Relaxed structures from a DFT study of Mg on Si's site at the C core of the Frank partial of vacancy type in SiC (P63mc)

They can include metastable forms and reference structures, such as a clean host or a free molecule. Learned potentials proposed many of the starting structures, and made any amorphous part.

The defect in the dipole's cell (C360MgSi359, charge +2), relaxed in r2SCAN:
720
Lattice="15.9459 -19.0004 0.0069 16.0182 19.0004 0.1043 0 0 12.3107" pbc="T T T"
Si 17.694 -13.535 0.04
C 17.713 -11.622 0.048
Si 15.938 -10.964 0.031
C 15.941 -9.073 0.036
Si 3.513 0.343 0.023
C 3.557 2.268 0.037
Si 21.262 -10.856 0.07
C 21.255 -8.977 0.066
Si 19.476 -8.42 0.058
Si 24.803 -8.029 0.071
C 19.489 -6.536 0.067
Si 15.996 -5.932 0.052
Si 21.243 -5.854 0.075
C 16.047 -4.063 0.075
C 21.261 -3.991 0.089
Si 12.574 -3.357 0.054
Si 17.808 -3.434 0.09
C 17.881 -1.562 0.124
C 12.671 -1.529 0.113
Si 16.143 -0.936 0.117
Si 21.361 -0.909 0.139
Si 10.967 -0.837 0.137
C 11.004 0.913 0.135
C 16.114 0.929 0.141
Si 14.375 1.545 0.131
Si 5.352 2.984 0.071
C 8.95 3.029 0.097
C 14.279 3.405 0.116
C 19.482 3.423 0.136
Si 10.693 3.755 0.107
Si 21.239 3.989 0.137
Si 16.021 4.056 0.12
C 5.363 4.917 0.072
C 10.688 5.621 0.096
Si 7.114 5.779 0.083
C 21.267 5.85 0.103
C 16.002 5.93 0.106
Si 12.452 6.382 0.099
Si 17.764 6.572 0.105
C 7.124 7.677 0.075
C 12.469 8.26 0.088
C 17.766 8.466 0.088
Si 10.662 8.692 0.082
Si 15.991 9.08 0.087
C 10.667 10.571 0.07
Si 19.533 1.554 0.194
C 21.269 0.919 0.285
Mg 8.903 0.986 0.282
C 8.044 -3.393 1.338
Si 7.996 -5.29 1.431
C 25.256 0.464 1.359
C 16.76 -16.741 1.544
C 13.224 -14.039 1.531
C 9.727 -11.111 1.522
Si 13.284 -10.832 1.548
C 7.948 -8.407 1.494
Si 11.526 -8.176 1.53
C 11.543 -6.298 1.53
C 6.179 -5.686 1.49
C 2.642 -2.887 1.49
Si 4.47 -2.301 1.488
Si 24.23 -1.1 1.543
Si 0.75 0.337 1.516
Si 27.177 0.532 1.506
C 18.601 -14.176 1.582
Si 15.019 -13.483 1.553
Si 20.382 -13.468 1.604
C 15.04 -11.569 1.565
C 20.395 -11.556 1.606
Si 18.6 -10.975 1.591
C 18.601 -9.083 1.593
C 13.275 -8.943 1.552
C 23.928 -8.734 1.611
Si 16.834 -8.452 1.58
Si 22.123 -8.288 1.607
C 16.855 -6.566 1.591
C 22.125 -6.425 1.612
Si 13.36 -5.851 1.564
Si 18.62 -5.929 1.606
Si 23.873 -5.701 1.606
C 18.657 -4.059 1.625
C 13.421 -4.001 1.59
C 23.85 -3.882 1.601
Si 15.202 -3.424 1.613
Si 20.406 -3.398 1.633
Si 9.868 -3.098 1.552
Si 25.503 -2.97 1.6
C 29.114 -2.93 1.588
C 15.284 -1.558 1.646
Si 13.559 -0.922 1.643
C 4.431 -0.33 1.578
C 30.876 -0.301 1.594
Si 11.791 1.495 1.639
C 6.309 2.36 1.621
C 27.355 2.519 1.589
Si 2.625 2.91 1.565
Si 29.172 3.028 1.615
C 11.658 3.316 1.649
Si 8.053 3.375 1.62
Si 23.867 3.797 1.582
C 8.01 5.267 1.65
C 23.924 5.642 1.594
C 13.363 5.839 1.64
C 18.632 5.933 1.647
Si 25.745 5.993 1.613
Si 9.776 6.116 1.632
Si 15.119 6.537 1.641
Si 20.408 6.506 1.639
C 9.796 7.994 1.626
Si 7.982 8.393 1.616
C 15.122 8.424 1.629
C 20.414 8.39 1.622
Si 23.991 8.704 1.608
Si 13.33 8.946 1.624
Si 18.654 9.077 1.624
C 13.323 10.846 1.612
C 18.646 10.98 1.612
Si 11.515 11.305 1.607
Si 22.206 11.397 1.607
Si 16.862 11.636 1.611
C 11.502 13.22 1.598
C 16.852 13.563 1.601
Si 13.222 14.091 1.594
Si 18.647 14.177 1.601
Si 14.969 16.758 1.59
C 20.496 -1.539 1.67
C 9.977 -1.266 1.732
Si 18.738 -0.933 1.667
C 13.547 0.92 1.672
C 18.689 0.93 1.719
Si 16.951 1.563 1.684
C 16.884 3.439 1.662
C 22.082 3.36 1.681
Si 13.394 3.986 1.651
Si 18.632 4.056 1.669
Si 6.097 0.458 1.929
Si 22.16 1.516 1.864
C 8.773 -0.346 2.038
C 7.444 -0.768 2.216
Si 7.198 -2.635 2.835
Si 24.471 1.274 2.842
Si 8.859 -7.888 3.03
C 8.859 -5.994 2.992
Si 5.319 -4.971 3.03
C 5.357 -3.009 3.009
C 14.027 -16.689 3.051
Si 15.849 -16.086 3.08
C 15.902 -14.165 3.094
Si 17.694 -13.535 3.117
Si 12.372 -13.303 3.069
C 17.713 -11.623 3.125
C 12.382 -11.393 3.082
Si 15.938 -10.964 3.108
Si 21.259 -10.856 3.149
Si 10.636 -10.589 3.064
C 15.942 -9.073 3.114
C 21.254 -8.977 3.144
C 10.609 -8.701 3.064
Si 14.187 -8.376 3.096
Si 19.476 -8.419 3.136
Si 24.804 -8.029 3.149
C 14.213 -6.5 3.104
C 19.488 -6.536 3.145
C 24.807 -6.16 3.145
Si 15.997 -5.932 3.128
Si 10.692 -5.625 3.065
Si 26.528 -5.261 3.143
C 16.048 -4.062 3.15
C 10.753 -3.766 3.09
Si 12.587 -3.367 3.13
Si 22.998 -3.309 3.138
C 26.499 -3.333 3.138
Si 28.159 -2.33 3.122
C 23.159 -1.413 3.112
C 1.673 -0.313 3.063
C 28.054 -0.269 3.072
Si 3.465 0.336 3.108
Si 29.942 0.359 3.125
C 3.553 2.268 3.111
Si 5.342 3.013 3.147
C 24.687 3.092 3.102
Si 26.532 3.321 3.133
C 5.355 4.927 3.143
Si 23.066 6.321 3.142
C 23.072 8.195 3.146
C 10.667 10.57 3.149
C 21.307 10.841 3.149
Si 14.178 11.556 3.148
C 14.155 13.498 3.136
C 19.536 13.507 3.141
Si 15.933 14.19 3.138
C 15.907 16.122 3.131
Si 17.722 16.755 3.139
Si 21.243 -5.855 3.152
C 21.261 -3.991 3.166
Si 17.809 -3.435 3.166
C 17.881 -1.562 3.198
C 12.732 -1.538 3.191
Si 11.046 -0.902 3.216
Si 16.144 -0.936 3.189
Si 21.361 -0.909 3.216
C 11.044 0.89 3.225
C 16.117 0.929 3.218
Si 14.381 1.546 3.203
C 8.962 2.861 3.185
C 14.28 3.406 3.193
C 19.482 3.423 3.213
Si 10.738 3.752 3.184
Si 21.239 3.989 3.214
Si 16.023 4.056 3.197
C 26.593 5.241 3.152
C 10.68 5.605 3.177
Si 7.104 5.789 3.17
C 21.267 5.849 3.181
C 16.002 5.93 3.183
Si 12.456 6.378 3.176
Si 17.764 6.572 3.183
C 7.12 7.682 3.162
C 12.467 8.255 3.166
C 17.767 8.466 3.167
Si 10.662 8.691 3.161
Si 21.319 8.947 3.157
Si 15.991 9.08 3.165
C 15.979 10.986 3.153
Si 19.54 11.581 3.15
Si 9.257 1.03 3.273
Si 19.533 1.553 3.271
C 21.269 0.919 3.362
C 8.048 -3.394 4.412
C 25.256 0.464 4.436
Si 8.001 -5.289 4.51
C 16.761 -16.742 4.623
C 13.224 -14.039 4.608
Si 15.018 -13.483 4.63
C 15.04 -11.569 4.642
C 9.727 -11.111 4.6
Si 13.284 -10.832 4.625
C 13.275 -8.943 4.63
C 7.949 -8.406 4.572
Si 11.527 -8.177 4.607
C 11.546 -6.299 4.607
Si 13.363 -5.854 4.642
C 6.182 -5.685 4.567
Si 9.871 -3.082 4.612
C 2.636 -2.89 4.569
Si 4.459 -2.302 4.563
Si 24.229 -1.1 4.621
C 4.408 -0.331 4.639
Si 0.752 0.336 4.602
Si 6.137 0.43 4.61
Si 27.177 0.532 4.583
Si 2.626 2.909 4.648
C 18.6 -14.178 4.661
Si 20.379 -13.473 4.686
C 20.393 -11.56 4.685
Si 18.599 -10.976 4.668
C 18.601 -9.083 4.67
C 23.929 -8.734 4.69
Si 16.834 -8.452 4.658
Si 22.123 -8.289 4.685
C 16.855 -6.565 4.668
C 22.125 -6.425 4.69
Si 18.62 -5.93 4.684
Si 23.873 -5.7 4.683
C 18.657 -4.059 4.703
C 13.429 -4.004 4.668
C 23.85 -3.882 4.679
Si 15.21 -3.427 4.691
Si 20.406 -3.398 4.711
Si 25.503 -2.969 4.678
C 29.114 -2.93 4.666
C 15.304 -1.561 4.728
C 20.496 -1.539 4.747
Si 13.588 -0.929 4.726
Si 18.739 -0.934 4.744
C 30.878 -0.301 4.675
C 13.565 0.914 4.749
C 6.29 2.382 4.684
C 27.355 2.519 4.666
Si 29.172 3.028 4.693
Si 8.022 3.33 4.714
C 11.665 3.308 4.733
C 16.885 3.438 4.74
Si 23.867 3.796 4.659
Si 13.406 3.988 4.73
Si 18.633 4.056 4.747
C 8.017 5.225 4.707
C 23.924 5.642 4.672
C 13.363 5.838 4.719
C 18.633 5.932 4.725
Si 25.745 5.993 4.691
Si 9.774 6.107 4.711
Si 15.121 6.537 4.719
Si 20.408 6.506 4.717
C 9.795 7.986 4.702
Si 7.982 8.394 4.694
C 15.122 8.424 4.707
C 20.414 8.39 4.7
Si 23.991 8.704 4.686
Si 13.33 8.945 4.703
Si 18.654 9.077 4.704
C 13.323 10.844 4.69
C 18.646 10.98 4.693
Si 11.515 11.305 4.685
Si 22.207 11.397 4.686
Si 16.862 11.635 4.69
C 11.503 13.22 4.676
C 16.85 13.562 4.68
Si 13.223 14.091 4.673
Si 18.645 14.175 4.679
Si 14.97 16.758 4.67
C 10.022 -1.242 4.763
C 18.69 0.929 4.797
Si 11.833 1.496 4.753
Si 16.954 1.562 4.761
C 22.082 3.36 4.759
C 8.819 -0.225 4.852
Si 22.16 1.516 4.941
C 7.485 -0.685 5.193
Si 7.23 -2.564 5.877
Si 24.471 1.274 5.919
C 14.026 -16.689 6.129
Si 12.372 -13.303 6.146
Si 10.636 -10.589 6.141
C 10.609 -8.701 6.141
Si 8.86 -7.887 6.108
C 8.862 -5.992 6.069
Si 10.694 -5.62 6.138
Si 5.333 -4.951 6.105
C 5.382 -2.971 6.081
C 1.695 -0.311 6.146
C 28.052 -0.269 6.149
Si 15.848 -16.086 6.158
C 15.9 -14.165 6.172
Si 17.692 -13.535 6.195
C 17.712 -11.623 6.202
C 12.382 -11.392 6.16
Si 15.937 -10.964 6.186
Si 21.261 -10.86 6.224
C 15.942 -9.073 6.191
C 21.257 -8.98 6.221
Si 14.187 -8.377 6.174
Si 19.477 -8.421 6.213
Si 24.804 -8.027 6.227
C 14.214 -6.501 6.183
C 19.489 -6.537 6.223
C 24.807 -6.159 6.222
Si 15.998 -5.933 6.207
Si 21.243 -5.855 6.23
Si 26.528 -5.261 6.221
C 16.05 -4.063 6.229
C 21.26 -3.991 6.244
C 10.755 -3.756 6.156
Si 12.593 -3.368 6.204
Si 17.811 -3.435 6.245
Si 22.997 -3.309 6.216
C 26.498 -3.333 6.216
Si 28.159 -2.33 6.199
C 23.158 -1.413 6.19
Si 3.513 0.34 6.189
Si 29.94 0.359 6.202
C 3.557 2.266 6.191
Si 5.348 2.979 6.233
C 24.687 3.092 6.18
Si 26.532 3.321 6.211
C 5.359 4.913 6.22
C 26.593 5.241 6.23
Si 7.108 5.769 6.24
Si 23.066 6.321 6.22
C 7.124 7.667 6.231
C 23.072 8.195 6.224
C 12.466 8.253 6.244
C 17.766 8.466 6.245
Si 10.661 8.689 6.238
Si 21.319 8.948 6.236
Si 15.991 9.08 6.244
C 10.667 10.569 6.225
C 21.308 10.843 6.227
C 15.979 10.986 6.231
Si 14.178 11.556 6.226
Si 19.545 11.587 6.228
C 14.155 13.498 6.214
C 19.546 13.519 6.218
Si 15.935 14.192 6.217
C 15.909 16.124 6.21
Si 17.727 16.759 6.22
C 17.888 -1.563 6.278
C 12.744 -1.539 6.264
Si 11.056 -0.909 6.275
Si 16.153 -0.937 6.271
Si 21.36 -0.909 6.294
C 11.042 0.886 6.301
C 16.122 0.927 6.297
Si 14.389 1.545 6.287
Si 19.533 1.553 6.349
C 8.951 2.841 6.265
C 14.283 3.404 6.272
C 19.482 3.423 6.291
Si 10.732 3.747 6.267
Si 21.239 3.989 6.292
Si 16.026 4.056 6.276
C 10.677 5.599 6.254
C 21.267 5.849 6.258
C 16.003 5.93 6.261
Si 12.456 6.376 6.255
Si 17.765 6.572 6.261
C 21.269 0.919 6.44
Si 9.247 1.01 6.354
C 8.057 -3.377 7.474
C 25.256 0.464 7.514
C 7.949 -8.404 7.649
C 6.186 -5.677 7.643
Si 8.003 -5.281 7.582
C 2.648 -2.883 7.647
Si 4.477 -2.284 7.643
C 16.76 -16.741 7.699
C 18.6 -14.177 7.737
C 13.224 -14.039 7.686
Si 15.019 -13.483 7.708
C 15.04 -11.569 7.721
C 9.727 -11.11 7.677
Si 18.599 -10.975 7.745
Si 13.284 -10.831 7.703
C 18.601 -9.082 7.748
C 13.275 -8.942 7.707
Si 16.834 -8.451 7.736
Si 11.527 -8.176 7.684
C 16.855 -6.565 7.747
C 11.546 -6.297 7.682
Si 13.363 -5.854 7.72
C 13.429 -4.005 7.745
Si 9.883 -3.089 7.687
C 29.114 -2.93 7.744
Si 24.229 -1.1 7.699
C 4.441 -0.324 7.736
C 30.876 -0.301 7.75
Si 0.751 0.337 7.674
Si 27.177 0.532 7.661
C 27.355 2.519 7.744
Si 2.626 2.909 7.724
Si 23.867 3.797 7.737
C 23.925 5.642 7.749
Si 14.969 16.759 7.747
Si 20.377 -13.468 7.758
C 20.392 -11.557 7.758
C 23.929 -8.733 7.764
Si 22.123 -8.289 7.762
C 22.125 -6.425 7.768
Si 18.619 -5.929 7.762
Si 23.873 -5.7 7.761
C 18.657 -4.059 7.782
C 23.85 -3.882 7.757
Si 15.21 -3.427 7.77
Si 20.406 -3.398 7.79
Si 25.503 -2.969 7.756
C 15.305 -1.562 7.806
C 20.496 -1.539 7.827
C 10.051 -1.251 7.824
Si 13.59 -0.93 7.806
Si 18.739 -0.934 7.825
C 13.563 0.913 7.826
Si 11.83 1.493 7.838
Si 16.955 1.562 7.842
C 6.294 2.391 7.781
Si 29.172 3.028 7.771
Si 8.017 3.33 7.803
C 11.664 3.305 7.809
C 16.886 3.438 7.818
C 22.082 3.36 7.837
Si 13.406 3.987 7.81
Si 18.633 4.056 7.825
C 8.018 5.225 7.782
C 13.363 5.837 7.796
C 18.633 5.933 7.803
Si 25.745 5.993 7.769
Si 9.773 6.107 7.79
Si 15.121 6.537 7.798
Si 20.408 6.506 7.795
C 9.795 7.986 7.778
Si 7.982 8.395 7.766
C 15.121 8.424 7.784
C 20.415 8.39 7.778
Si 23.991 8.705 7.763
Si 13.329 8.944 7.781
Si 18.655 9.079 7.781
C 13.323 10.844 7.767
C 18.648 10.983 7.769
Si 11.515 11.305 7.762
Si 22.209 11.401 7.762
Si 16.863 11.637 7.767
C 11.503 13.22 7.753
C 16.855 13.565 7.757
Si 13.223 14.092 7.75
Si 18.652 14.182 7.756
C 8.85 -0.262 7.858
C 18.691 0.929 7.876
Si 22.16 1.516 8.019
Si 6.125 0.485 8.146
C 7.547 -0.707 8.209
Si 7.252 -2.594 8.965
Si 24.471 1.275 8.997
C 8.859 -5.988 9.146
C 14.027 -16.689 9.207
Si 15.85 -16.086 9.235
C 15.902 -14.165 9.25
Si 12.372 -13.303 9.224
C 12.382 -11.392 9.238
Si 10.636 -10.587 9.219
C 10.609 -8.698 9.218
Si 8.859 -7.884 9.185
Si 10.693 -5.625 9.216
Si 5.337 -4.95 9.184
C 10.757 -3.764 9.233
C 5.394 -2.966 9.161
C 1.674 -0.311 9.219
C 28.053 -0.269 9.227
Si 17.695 -13.535 9.274
C 17.714 -11.623 9.281
Si 15.938 -10.964 9.264
Si 21.258 -10.855 9.3
C 15.942 -9.073 9.269
C 21.253 -8.976 9.299
Si 14.187 -8.376 9.253
Si 19.475 -8.419 9.291
Si 24.803 -8.028 9.304
C 14.212 -6.499 9.262
C 19.488 -6.536 9.301
C 24.807 -6.16 9.3
Si 15.996 -5.932 9.286
Si 21.243 -5.854 9.308
Si 26.527 -5.261 9.298
C 16.047 -4.062 9.31
C 21.261 -3.991 9.322
Si 12.593 -3.369 9.284
Si 17.809 -3.435 9.325
Si 22.997 -3.309 9.294
C 26.499 -3.333 9.293
Si 28.159 -2.33 9.277
C 12.744 -1.542 9.341
C 23.159 -1.413 9.268
Si 11.062 -0.913 9.348
Si 3.474 0.332 9.262
Si 29.942 0.36 9.28
C 3.555 2.271 9.268
C 8.954 2.848 9.343
Si 5.343 3.031 9.311
C 24.687 3.092 9.258
Si 26.532 3.321 9.288
Si 10.736 3.749 9.349
C 5.351 4.942 9.296
C 26.593 5.241 9.308
C 10.677 5.603 9.33
Si 7.102 5.793 9.307
C 21.267 5.85 9.336
C 16.003 5.93 9.339
Si 23.066 6.321 9.297
Si 12.455 6.377 9.334
Si 17.765 6.572 9.338
C 7.12 7.685 9.298
C 23.072 8.195 9.301
C 12.467 8.255 9.321
C 17.767 8.467 9.322
Si 10.661 8.692 9.315
Si 21.32 8.949 9.312
Si 15.991 9.081 9.321
C 10.667 10.57 9.302
C 21.309 10.845 9.303
C 15.979 10.987 9.308
Si 14.179 11.556 9.303
Si 19.546 11.589 9.305
C 14.156 13.499 9.291
C 19.549 13.522 9.295
Si 15.935 14.192 9.294
C 15.91 16.123 9.287
Si 17.727 16.759 9.295
C 17.882 -1.563 9.359
Si 16.144 -0.937 9.355
Si 21.361 -0.909 9.373
C 11.037 0.879 9.378
C 16.119 0.928 9.375
Si 14.384 1.545 9.369
Si 19.533 1.553 9.428
C 14.282 3.405 9.35
C 19.483 3.423 9.369
Si 21.239 3.989 9.37
Si 16.024 4.056 9.354
C 21.269 0.919 9.518
Si 9.253 1.021 9.465
C 8.052 -3.384 10.567
Si 6.152 0.472 10.643
C 25.256 0.464 10.591
C 7.949 -8.405 10.726
C 6.183 -5.68 10.722
Si 7.999 -5.282 10.665
C 2.647 -2.884 10.723
Si 4.473 -2.282 10.721
Si 27.177 0.532 10.739
C 16.761 -16.74 10.778
C 18.602 -14.176 10.817
C 13.224 -14.039 10.764
Si 15.019 -13.483 10.786
Si 20.383 -13.468 10.844
C 15.04 -11.569 10.798
C 20.395 -11.556 10.841
C 9.727 -11.11 10.755
Si 18.601 -10.975 10.824
Si 13.284 -10.831 10.781
C 18.601 -9.082 10.826
C 13.274 -8.942 10.785
C 23.927 -8.733 10.843
Si 16.834 -8.451 10.814
Si 22.122 -8.288 10.84
Si 11.526 -8.175 10.763
C 16.855 -6.565 10.824
C 22.124 -6.425 10.845
C 11.542 -6.296 10.763
Si 13.36 -5.852 10.8
Si 18.619 -5.929 10.84
Si 23.872 -5.701 10.839
C 13.421 -4.001 10.829
C 23.85 -3.882 10.834
Si 9.88 -3.115 10.77
Si 25.503 -2.97 10.833
C 29.114 -2.93 10.821
Si 24.23 -1.1 10.776
C 8.783 -0.405 10.779
C 4.42 -0.322 10.802
C 30.877 -0.301 10.83
Si 0.753 0.338 10.756
C 27.355 2.52 10.822
Si 2.627 2.909 10.803
Si 29.172 3.028 10.848
Si 23.867 3.797 10.815
C 8.007 5.268 10.835
C 23.925 5.642 10.827
Si 25.745 5.994 10.846
Si 7.982 8.394 10.844
Si 23.991 8.705 10.84
C 13.323 10.846 10.844
C 18.648 10.984 10.846
Si 11.515 11.306 10.84
Si 22.208 11.4 10.84
Si 16.863 11.638 10.845
C 11.503 13.22 10.831
C 16.855 13.565 10.834
Si 13.223 14.092 10.827
Si 18.651 14.182 10.834
Si 14.97 16.759 10.824
C 18.657 -4.059 10.86
Si 15.203 -3.424 10.851
Si 20.406 -3.398 10.867
C 15.286 -1.559 10.89
C 20.496 -1.539 10.904
C 10.006 -1.272 10.863
Si 13.562 -0.924 10.897
Si 18.738 -0.934 10.903
C 13.551 0.918 10.897
Si 11.799 1.493 10.949
Si 16.952 1.563 10.92
C 6.292 2.414 10.854
C 11.66 3.313 10.886
Si 8.033 3.374 10.896
C 16.885 3.439 10.896
C 22.082 3.36 10.914
Si 13.396 3.986 10.887
Si 18.632 4.056 10.903
C 13.363 5.839 10.874
C 18.633 5.933 10.88
Si 9.772 6.116 10.867
Si 15.119 6.537 10.875
Si 20.408 6.506 10.872
C 9.796 7.994 10.853
C 15.122 8.424 10.861
C 20.414 8.39 10.854
Si 13.33 8.946 10.858
Si 18.654 9.079 10.858
C 18.689 0.93 10.954
Si 22.16 1.516 11.097
C 7.547 -0.675 11.356
Si 7.248 -2.566 12.062
Si 24.471 1.274 12.075
C 8.856 -5.994 12.225
C 5.39 -2.967 12.239
C 14.026 -16.689 12.284
Si 15.849 -16.085 12.312
C 15.901 -14.164 12.327
Si 12.372 -13.303 12.301
C 12.382 -11.392 12.315
Si 10.636 -10.588 12.297
C 10.608 -8.7 12.296
Si 14.186 -8.376 12.33
Si 8.858 -7.888 12.263
C 14.212 -6.5 12.339
Si 10.688 -5.624 12.299
Si 5.335 -4.95 12.261
C 10.743 -3.763 12.323
C 23.159 -1.413 12.345
C 1.695 -0.309 12.299
C 28.052 -0.269 12.304
C 24.687 3.092 12.335
C 24.806 -6.16 12.377
Si 26.527 -5.261 12.376
Si 22.998 -3.309 12.371
C 26.499 -3.333 12.371
Si 28.159 -2.331 12.354
Si 29.94 0.359 12.357
Si 26.532 3.321 12.366
C 26.593 5.241 12.385
Si 23.066 6.321 12.375
C 23.072 8.195 12.378
Si 21.319 8.948 12.39
C 21.308 10.842 12.38
C 15.979 10.986 12.385
Si 14.178 11.556 12.381
Si 19.546 11.588 12.383
C 14.155 13.499 12.369
C 19.547 13.52 12.373
Si 15.935 14.192 12.371
C 15.911 16.125 12.364
Si 17.729 16.761 12.372
